Computed values

rev-vdW-DF2 predicts that the band of the rock of CH3 bonded to Si (the highest in wavenumber of 3 such; 3 modes per cell) at the reacting site before the step O-SiMe3* + GaMe3 → O-GaMe2* + SiMe4 (earlier: SiMe3(NMe2) binds at O-H and loses NMe2 as HNMe2) on α-cristobalite SiO$_2$(101) surface with 4.9 single silanol groups per nm² (1.6 nm² supercell) (remark: not checked against measurements) has an IR intensity per cell with the field normal to the surface of 37 km/mol.
rev-vdW-DF2 gives the band of the Si-O stretch of OH bonded to Si (mixed with the bend of OH bonded to Si; motion of the slab's own bonds; the higher in wavenumber of 2 such; one mode per cell) at the reacting site after the step H2O(g) → OH* + H* (at the two atoms of one dimer (bare Si and bare Ge)) on H/Si(001)-(2×1) (fully covered apart from the reacting sites) (2.4 nm² supercell) (remark: not checked against measurements; the product may have lower forms) an IR intensity per cell with the field normal to the surface of 3.0 km/mol.